Calculated properties

With DFT (r2SCAN), we obtain for Zr2Co2Ag (Immm) ((001) biaxial strain, ε = +0.75%) a density of electronic states g(E) within roughly 0.2 eV on either side of the Fermi level of 0.560 states/eV per atom, a spin polarisation of the electronic states near the Fermi level of -2.34 %, a largest on-site spin moment of 0.953 μ_B, an energy relative to the unstrained structure of 1.264 meV/atom and a mean in-plane normal stress in the tension-positive convention of 1.602 GPa.

Calculations on Mg2NiAu3 (R-3m) with optB88-vdW yield a lowest zone-center optical phonon frequency (negative if imaginary) of -51.30 cm^-1.